DFT (r2SCAN) run on platinum indium germanide (Pt2InGe) (Pbcm) finished: light transmittance τ_v of a 10 nm layer = 32 %
DFT (r2SCAN) run on ordered Sc2Sn0.5Ge0.5C (P-6m2) finished: light transmittance τ_v of a 10 nm layer = 28 %
r2SCAN+U run on chromium tin oxide (CrSnO2) (R-3m) finished: light transmittance τ_v of a 10 nm layer = 56 %
r2SCAN+rVV10 run on Mg-Bi compound MgBi2 (P4/nmm) finished: light transmittance τ_v of a 10 nm layer = 27 %
r2SCAN+rVV10 run on potassium nickel arsenide (KNiAs) (C2/m) finished: light transmittance τ_v of a 10 nm layer = 64 %
DFT (r2SCAN) run on strontium iridium germanide (Sr2IrGe) (Amm2) finished: light transmittance τ_v of a 10 nm layer = 35 %
DFT (r2SCAN) run on SbAs3 (Pmm2) finished: light transmittance τ_v of a 10 nm layer = 13 %
DFT (r2SCAN) run on magnesium ruthenium platinum silicide (Mg4RuPtSi2) (P-6m2) finished: light transmittance τ_v of a 10 nm layer = 32 %